Computed values

## kotulskite (palladium monotelluride), compare: mixture
BEEF-vdW against the same mixture relaxed again results
BEEF-vdW decomposition energy ΔEd (compound minus competing-phase mixture): 9 meV atom⁻¹

## GaPtSi₂ (space group Cmce)
r²SCAN results
ρ_calc: 8.42 g/cc
signed distance to the hull of all other phases (positive above): 200 meV atom⁻¹
cohesive energy per atom: 4.69 eV atom⁻¹
density of states at the Fermi level: 0.28 per eV per atom

## PdNb₃ (space group Pm3̄n), (111) facet
r²SCAN results
specific surface energy: 2.39 J m⁻²

## SnHf₂O₆ (space group P2₁/c)
r2SCAN+rVV10 results
V/N: 12.1 A^3/atom

## K3Na(SeS)(CO3) (space group P31m)
r²SCAN results
magnetization M: 0.00 μB per atom

## Cr2Mn3H5 (space group P4/m)
r²SCAN results
calculated E_gap: 0.00 eV

## aluminum phosphate (space group C2/m)
r²SCAN results
E_f: -2.84 eV atom⁻¹
experiment: AlPO4 (phase not stated): formation enthalpy = -1733.8 kJ/mol (single crystal, 298 K)

## Mn3Fe2Ge (space group P2/c)
r²SCAN results
bulk modulus B0: 108 GPa